Crystal  Space group  System  Theory  Remark  Electron affinity [eV]
InBSb2  P3m1, No. 156  (11-20) slab, thickness t = 4.0 Å  BEEF-vdW  -  4.4
Ga2Mg2S5  P-3m1, No. 164  ultrathin sheet, number of layers: 1  r2SCAN+D3(BJ)  -  3.7
In2Te3  R-3c, No. 167  (10-11) slab, thickness t = 12.2 Å  vdW-DF  -  4.7
PdBaCl4  Pbcn, No. 60  (010) slab, thickness t = 18.6 Å  TM  -  4.1
MgZnSe2  Pna21  (100) surface, 10.6 Å film  GAM  -  3.6
ordered Cs0.6Rb0.4I  C2/m, No. 12  (100) slab, thickness t = 7.6 Å  mBEEF  -  1.9
ThCrS3  Pnma  (100) surface, 7.1 Å film  r²SCAN  not the ground state  3.8
ordered Hf0.75Zr0.25S0.5Se1.5  Pm, No. 6  ultrathin sheet, 2L  HISS  -  5.0